At the DD-RSH-CAM level, the point defect Ce<sub>Zr</sub> in tetragonal zirconia (remark: this charge state isn't settled) shows a distance from the Ce atom to its nearest neighbour, O (charge +2) of 2.15 Å and a displacement of the Ce atom from the lattice site (charge +2) of 0.07 Å.